{"formula": "rhombohedral ZrCa4O6", "sg": "R-3c, #167", "xc": "GGA-PBE", "remark": "doubtful", "mean electron mass [m_e]": 1.34}